Calculated properties

formula	symmetry	case	method	work function φ [eV]
AlMoTaTi	P4mm, No. 99	(110) facet, 9.2 Å film	rev-vdW-DF2	5.06
Mn7Nb6	R-3m, No. 166	(10-11) facet, 12.4 Å film	DFT-PBEsol	4.12